{"formula": "Si0.5Ge0.5(100)-(2×1), one H per dimer atom, with 3.3 HCl nm⁻² adsorbed", "case": "surface area of 1.23 nm² per cell", "xc": "r2SCAN+rVV10", "remark": "a rebuilt layer, which a real surface needn't reach; one random arrangement of the alloy", "mean Cl-Si bond length (added Cl bonded to 1 Si) [Å]": 2.055}